First-principles data

formula & case & method & remark & log10 k$_{fwd}$ (k$_{fwd}$ in s⁻¹, adsorbed reactant) at 250 °C \\
\hline
methylated a-SiO$_2$ (SiOCH model) with 2.8 Si-CH$_3$ and 1.4 OH per nm² & reaction O-[C3H9Si]* + Ru(dmpd)2 → O-Ru(dmpd)* + [C3H9Si]dmpd (Ru(dmpd)2 = bis(2,4-dimethylpentadienyl)ruthenium) at a full inhibitor layer of (dimethylamino)trimethylsilane (bound by SiMe3(NMe2) + H* → SiC3H9* + C2H7N; 0.7 per nm²), 1.45 nm² cell, gas at 10 Pa & transition-state theory on rev-vdW-DF2//r²SCAN+rVV10 & not checked against measurements; from a constrained structure, not a true saddle; one patch of a glass that a learned potential made; the slab may have a lower form; with estimated vibrations & -14.1 \\